{"formula": "Co9VTa2", "sg": "P4/mmm, No. 123", "xc": "DFT (r2SCAN)", "resistivity times mean free path along worst axis [×10⁻¹⁶ Ω m²]": 27.5, "spin polarisation of current [%]": -34}
{"formula": "Rb2H2Se", "sg": "C2/c, No. 15", "xc": "r2SCAN+rVV10", "volume [Å³/atom]": 25.2}
{"formula": "Al2Co5GeB2", "sg": "P4/mbm, No. 127", "xc": "DFT (r2SCAN)", "formation energy [eV/atom]": -0.32}
{"formula": "BiSn8Ba2", "sg": "P-1, No. 2", "xc": "DFT (r2SCAN)", "nearest neighbours (Sn–Sn) [Å]": 3.00, "nearest neighbours (Sn–Bi) [Å]": 3.24, "nearest neighbours (Ba–Sn) [Å]": 3.58}
{"formula": "SnAgSr2", "sg": "Fm-3m, No. 225", "xc": "DFT (r2SCAN)", "remark": "elastically unstable", "density [g/cm³]": 5.32}
{"formula": "W2AlMnO8", "sg": "P-1, No. 2", "xc": "r2SCAN+U", "field gradient Vzz (Mn) [×10²¹ V/m²]": 3.71, "field gradient's asymmetry (Mn)": 0.22, "quadrupole coupling size (Mn) [MHz]": 29.6, "highest NQR line (Mn) [MHz]": 8.80, "field gradient Vzz (Al) [×10²¹ V/m²]": -2.06, "field gradient's asymmetry (Al)": 0.79}
{"formula": "Sn4AgPt3Y2", "sg": "P-4m2, No. 115", "xc": "DFT (r2SCAN)", "mean Bader basin volume (Y) [Å³]": 17.6, "mean Bader basin volume (Pt) [Å³]": 26.9, "mean Bader basin volume (Ag) [Å³]": 20.1, "mean Bader basin volume (Sn) [Å³]": 20.9}
{"formula": "Sn6Pd6Ca5", "sg": "Im-3m, No. 229", "case": "119Sn Mössbauer spectroscopy", "xc": "DFT (r2SCAN)", "isomer shift against CaSnO3 or SnO2 (Sn) [mm/s]": 1.85, "quadrupole splitting (Sn) [mm/s]": 0.08, "field gradient Vzz (Sn) [×10²¹ V/m²]": -0.91, "field gradient's asymmetry (Sn)": 0.00}